Calculations on yttrium nickel borocarbide (YNi₂B₂C) (I4/mmm) with rev-vdW-DF2 yield a lattice constant a of 3.531 Å and a lattice constant c of 10.362 Å. In the lab, YNi2B2C (I4/mmm) shows a = 3.526 Å (298 K). With PBE0, we obtain for K₂FeGe₃Se₈ (P2₁) a spin moment of Fe of 3.50 μB.